| Crystal | Space group | System | Method | Remark | Formation energy [eV] |
|---|---|---|---|---|---|
| orthorhombic Mo1 S2 Se2 Ta1 | Pmc2_1 | neutral S vacancy defect (VS) (next to 1 Mo and 2 Ta), pure-element reservoirs, 24-atom supercell | PET-MAD-S 1.6 (machine-learned potential) | doubtful: it includes the strain energy of another functional's geometry | 3.54 |